Computed values

| Compound | Symmetry | Method | Remark | Result |
|---|---|---|---|---|
| Ca2ScSbO6 | P21/c | r²SCAN | - | G 95.0 GPa; modulus of elasticity 239 GPa; Poisson's ratio 0.26; mass per unit volume 4.68 g/cc; bulk modulus 163 GPa; universal anisotropy index A^U 0.05 |
| Ba2OSe | P4/nmm | r²SCAN+rVV10 | elastically unstable | C11 54.2 GPa; C12 63.4 GPa; C13 19.3 GPa; C33 86.6 GPa; C44 10.4 GPa; C66 34.2 GPa |